Computed values

According to DFT-HSE06, near-interfacial O_i defect in an a-HfO2/a-In3GaZn2O8 stack (site 0.5 Å deep on the a-In3GaZn2O8 side of interface 2, coordination 1 Hf + 1 O + 2 Zn for q = 0, 2 Hf + 1 Zn for q = -2) (remark: one site in one model) has a net spin moment (charge state 0) of 0.00 μB, a length of the O atom's shortest bond, to O (charge state 0) of 1.440 Å and an intrinsic atomic orbital (IAO) charge of the O atom (charge state 0) of -0.58 e.

At the DFT-HSE06 level, the C vacancy near the interface of a SiO2 layer on 4H-SiC(1-100) (2.1 Å inside the 4H-SiC as measured from interface 2, site with 4 bonds to Si) (remark: one site in one model) shows a net spin moment (charge state 0) of 0.00 μB and a shortest distance across the vacancy, Si-Si (charge state 0) of 2.53 Å.

According to DFT-HSE06, O_i close to the Si(111)–SiO2 boundary (2.9 Å inward from interface 1 in amorphous SiO2, bonded to 1 O + 1 Si at q = 0 and to 2 Si at q = -2) (remark: one site in one model) has a net spin moment (charge state 0) of 0.00 μB, a length of the O atom's shortest bond, to O (charge state 0) of 1.447 Å and an intrinsic atomic orbital (IAO) charge of the O atom (charge state 0) of -0.48 e.

At the DFT-HSE06 level, a germanium vacancy close to the interface between SiO2 and Si0.75Ge0.25(110) strained to the Si lattice constant (2.8 Å from interface 1 on the Si0.75Ge0.25 side, site with 4 Si neighbors) (remark: one site in one model; the defect moves or rebonds away from this site) shows a net spin moment (charge state +2) of 0.00 μB and a shortest distance across the vacancy, Si-Si (charge state +2) of 2.33 Å.

At the DFT-HSE06 level, interstitial H near the interface of amorphous HfO2 on amorphous SiO2 (1.8 Å into the amorphous HfO2 from interface 1, bonded to 1 O at charge +1, bonded to 2 Hf at charge -1) (remark: one site in one model; the H stays a proton, with its electrons on the stack's own atoms) shows a net spin moment (charge state 0) of 1 μB, a length of the H atom's shortest bond, to O (charge state 0) of 0.967 Å, an intrinsic atomic orbital (IAO) charge of the H atom (charge state 0) of 0.41 e and a largest Hirshfeld spin of one atom, on Hf (charge state 0) of 0.33 μB.

According to DFT-HSE06, a vacant O site with NH introduced, near the interface of amorphous SiO2 on amorphous InGaZnO4 (depth in a-InGaZnO4 = 6.4 Å, relative to interface 1) (remark: one site in one model; the passivant doesn't stay bonded at the defect) has a net spin moment (charge state +6) of 0.00 μB.